Calculated properties

amorphous In-Ga oxide (In:Ga = 1:5), Ga atom (neighbours O at 1.80, 1.84, 1.90 and 2.11 Å; nearest metal Ga at 2.96 Å; 1.79 Å from the defect) at an O vacancy (charge +2; the missing O was bonded to 3 Ga; nearest metals Ga at 1.8 Å, Ga at 1.9 Å, Ga at 3.3 Å, Ga at 3.5 Å and Ga at 3.6 Å); LAK on r2SCAN geometries (remark: such values missed their lab check; a learned potential made the glass; includes a lasting rearrangement of the glass); NQCC C_Q for Ga-71 47.4 MHz; quadrupolar asymmetry 0.69
amorphous Ga-Zn-O with Ga:Zn = 5:1, Ga atom (bonded to 4 O; 3.53 Å from the defect) at an O vacancy (charge +2; the missing O was bonded to 2 Ga and 1 Zn; nearest metals Ga at 1.8 Å, Zn at 2.4 Å, Ga at 2.5 Å, Ga at 3.2 Å and Ga at 3.5 Å); LAK on r2SCAN geometries (remark: such values missed their lab check; a learned potential made the glass); NQCC C_Q for Ga-71 11.2 MHz